DFT results

According to HSE06-D3(BJ)//r2SCAN+rVV10, the etch step (*O)SiF3 + H(g) → *O• + SiHF3(g) (H• breaking the last Si-O back bond, from the Si side; once the site has reacted with 1 HF) on α-quartz SiO2(0001) with 9.7 F per nm² (1.44 nm² cell) (remark: one edge is a state of the slab's back) has a calculated energy gap E_g of the thin slab with its surface states prior to the reaction of 7.74 eV, a highest occupied orbital energy of the initial slab on the absolute vacuum scale of -10.19 eV, a position of the slab's lowest empty level prior to reaction, with the vacuum level set to zero of -2.46 eV, a calculated E_LUMO − E_HOMO of the reacted thin slab (surface states counted, any gas product removed) of 3.61 eV, an E_HOMO − E_vac of the slab (after the step, any gaseous product desorbed) of -9.99 eV and a slab LUMO energy vs. vacuum after reaction, with any gas-phase product removed of -6.38 eV.
At the r2SCAN+rVV10 level, the etch step (*Ge)3GeBr + HF(g) → (*Ge)2GeBrF + *GeH (HF breaking the Ge-Ge back bond) on (111) surface of germanium with every outermost atom terminated by a single bromine atom (simulation box with 1.25 nm² in-plane area) (remark: its k-points omit Γ, so the gap may be too wide) shows a calculated energy gap E_g of the thin slab with its surface states prior to the reaction of 1.31 eV.